compound, case, theory, remark, initial-state ΔBE(O 1s) vs. the O mean in the defect-free film [eV], "O 1s binding energy shift in the initial-state approximation, relative to the same atom without the defect [eV]"
reduced-density amorphous InGaZnO4 (ρ = 5.24 g cm⁻³), "O atom (of a hydroxyl; neighbours Ga at 1.88 Å (which has 4 O), Zn at 2.17 Å (4 O); H at 0.972 Å; 0.97 Å from the defect) at interstitial H (charge +1; as a hydroxyl; nearest metals Ga at 2.4 Å, Zn at 2.7 Å, Zn at 2.9 Å, Zn at 2.9 Å and Ga at 3.1 Å)", r2SCAN meta-GGA, "not checked against measurements; a learned potential made the glass; without the cell's charged background, about 0.2 eV higher per unit of positive charge; with the core hole its sign may differ", 0.97, 1.14